Simulation summary

| crystal | case | functional | remark | quadrupole interaction constant C_Q of the ⁷¹Ga nucleus [MHz] |
|---|---|---|---|---|
| amorphous indium gallium zinc oxide with an atomic ratio of In:Ga:Zn = 1:3:6 | Ga atom (bonded to 4 O; 2.56 Å from the defect) at interstitial H (charge -1; as a hydroxyl; nearest metals Zn at 2.4 Å, Zn at 2.5 Å, Zn at 2.6 Å, Ga at 2.6 Å and Zn at 3.0 Å) | LAK on r2SCAN geometries | such values missed their lab check; a learned potential made the glass; metals trap two of the electrons, and in HSE06 such forms are almost never as stable as charge +1; includes a lasting rearrangement of the glass | 15.9 |